Q: What does PET-OMat-S (machine-learned potential) give for AgGe2As3 (space group No. 9)?
A: The lowest optical phonon at the zone centre (negative if imaginary) is 32.24 cm⁻¹.